CdNiTiTe4, sheet, +0.5% biaxial strain in its plane by PBEsol -> density of states within about 0.2 eV of the Fermi level 0.831 states/eV per atom, largest spin moment on one atom 0.008 μB
CGeSi$_{2}$ (Pmn2$_{1}$), +1.5% isotropic strain within the (001) plane by GFN1-xTB (tight binding) -> density of states within about 0.2 eV of the Fermi level 0.048 states/eV per atom, energy relative to the unstrained cell 4.018 meV/atom, mean in-plane stress, positive in tension 2.650 GPa
ScNbH2 (Pmmm), +1.6% uniaxial strain along [100] by r²SCAN -> density of states within about 0.2 eV of the Fermi level 0.392 states/eV per atom, mean Fermi velocity 3.413 10⁵ m/s, energy relative to the unstrained cell 1.957 meV/atom, uniaxial stress, positive in tension 3.385 GPa
Fe2Co2N (P4/mmm), +1.6% biaxial strain in the (001) plane by r²SCAN -> density of states within about 0.2 eV of the Fermi level 0.777 states/eV per atom, spin polarisation near the Fermi level -74.90 %, largest spin moment on one atom 2.816 μB
W (tungsten) by revPBE -> density of states within about 0.2 eV of the Fermi level 0.456 states/eV per atom, mean Fermi velocity 7.933 10⁵ m/s, shear modulus (Hill average) 148.1 GPa, Young's modulus (Hill average) 381.0 GPa, elastic constant C11 503.8 GPa, elastic constant C12 194.5 GPa; vs experimental value: shear modulus 157 GPa (polycrystal, 298 K, typical value, isotropic), Young's modulus 410 GPa (bcc), C11 501 GPa (cubic, single crystal, 293 K), C12 198 GPa (bcc)
Al$_{2}$CaSi$_{2}$ (P$\bar{3}$m1) by r²SCAN -> density of states within about 0.2 eV of the Fermi level 0.089 states/eV per atom, melting point 1309 K; vs experimental value: melting point 940 °C, or 1213 K (congruent, approximate)
TaW$_{2}$ (Fmmm), in the W$_{2}$Mo lattice by PBEsol -> density of states within about 0.2 eV of the Fermi level 0.418 states/eV per atom, mean Fermi velocity 8.366 10⁵ m/s
Al$_{3}$AsP$_{2}$ (P$\bar{3}$m1), +2% isotropic strain within the (0001) plane by PBEsol -> density of states within about 0.2 eV of the Fermi level 0.335 states/eV per atom, energy relative to the unstrained cell 6.447 meV/atom, mean in-plane stress, positive in tension 3.056 GPa
Hf$_{2}$NO (R$\bar{3}$m) by PBEsol -> density of states within about 0.2 eV of the Fermi level 0.387 states/eV per atom, mean Fermi velocity 7.213 10⁵ m/s
AgF$_{6}$Si (P$\bar{1}$) by WC (remark: doubtful: the average over energy may be far from the value at the Fermi level itself, and can even change the other way) -> density of states within about 0.2 eV of the Fermi level 0.756 states/eV per atom
ordered Zr$_{0.5}$Ti$_{0.5}$H (Pmmm), +1% [010] uniaxial strain by r²SCAN -> density of states within about 0.2 eV of the Fermi level 0.471 states/eV per atom, mean Fermi velocity 3.291 10⁵ m/s
TiSnSe4, sheet, +1% biaxial strain in its plane by PBE -> density of states within about 0.2 eV of the Fermi level 0.230 states/eV per atom, energy relative to the unstrained cell 1.314 meV/atom, mean in-plane stress, positive in tension 0.690 N/m
CNTaTi (P4/mmm), in the TiHfCN lattice by LAK -> density of states within about 0.2 eV of the Fermi level 0.364 states/eV per atom, mean Fermi velocity 7.843 10⁵ m/s
Se (selenium) (Pmma), +0.75% isotropic strain within the (010) plane by PBEsol -> density of states within about 0.2 eV of the Fermi level 0.510 states/eV per atom, mean in-plane stress, positive in tension 0.844 GPa
Ga2AlN2As (P3m1), +1.2% uniaxial strain along [11-20] by PBEsol -> density of states within about 0.2 eV of the Fermi level 0.161 states/eV per atom, energy relative to the unstrained cell 1.012 meV/atom, uniaxial stress, positive in tension 1.271 GPa
Al$_{2}$C$_{2}$Ti$_{3}$V (P3m1) by LDA -> density of states within about 0.2 eV of the Fermi level 0.431 states/eV per atom